{"compound": "C3 Mo1 N3 Nb2 Ta2 W1", "space_group": "Cm, #8", "method": "r2SCAN+rVV10", "remark": "doubtful: it includes the strain energy of another functional's geometry", "energy relative to the composition-weighted average of Ta₂WNb₃C₃N₃ and Ta₂WMo₃C₃N₃ in their P31m forms [meV atom⁻¹]": -15.25}